## Ruddlesden-Popper Ba2ZrS4(001)/monoclinic ScTaO4(010)
r2SCAN+rVV10 with HSE06 band edges results
valence offset (film less substrate): 2.19 eV
conduction offset (film less substrate): -2.24 eV

## F-43m GaP(110) on Cmce BaSiN2(010)
r2SCAN+rVV10 with HSE06 band edges results
valence offset (film less substrate): -1.05 eV
conduction offset (film less substrate): -2.97 eV

## antifluorite K2Te(111)/cubic CoCr2O4(111)
r2SCAN+rVV10 with HSE06 band edges results
valence offset (film less substrate): 0.0504 eV
conduction offset (film less substrate): -1.02 eV

## rhombohedral Ga7Te10(01-12)/orthorhombic Sc2S3(001)
r2SCAN+rVV10 with HSE06 band edges results
valence offset (film less substrate): 0.767 eV
conduction offset (film less substrate): 0.323 eV

## tetragonal Cu2HgGeS4(001)/cubic GaP(100)
r2SCAN+rVV10 with HSE06 band edges results
valence offset (film less substrate): -0.977 eV
conduction offset (film less substrate): -2.11 eV

## tetragonal AgTcO4(101)/trigonal Li2ZrF6(10-10)
r2SCAN+rVV10 with HSE06 band edges results
valence offset (film less substrate): 3.41 eV
conduction offset (film less substrate): -3.06 eV

## Immm Na2PtO2(011) on P63mc GaN(10-10)
r2SCAN+rVV10 with HSE06 band edges results
valence offset (film less substrate): -0.447 eV
conduction offset (film less substrate): -0.458 eV

## Fdd2 Ba3P4(010) on Fd-3m Ge(110)
r2SCAN+rVV10 with HSE06 band edges results
valence offset (film less substrate): -0.385 eV
conduction offset (film less substrate): 0.0143 eV

## tetragonal CdZnTe2(001) [zincblende (100)]/trigonal BaMg2P2(10-11), lattice match 2
r2SCAN+rVV10 with HSE06 band edges results
valence offset (film less substrate): 0.167 eV
conduction offset (film less substrate): -0.0600 eV

## trigonal SrMg2N2(0001)/hexagonal MoTe2(0001)
r2SCAN+rVV10 with HSE06 band edges results
valence offset (film less substrate): 0.552 eV
conduction offset (film less substrate): 2.29 eV

## tetragonal Ba2CaWO6(001)/cubic InP(100), lattice match 2
r2SCAN+rVV10 with HSE06 band edges results
valence offset (film less substrate): -2.27 eV
conduction offset (film less substrate): 0.588 eV

## tetragonal ZnSnP2(110)/cubic SrTiO3(100), lattice match 4
r2SCAN+rVV10 with HSE06 band edges results
valence offset (film less substrate): 2.08 eV
conduction offset (film less substrate): 0.466 eV